- SrOs2O6 [P-31m], +1.5% biaxial strain in the (0001) plane, other dimensions held: DFT-HSE06 strain energy 7.152 meV per atom, mean in-plane stress σ$_{∥}$ (positive = tensile) 5.358 GPa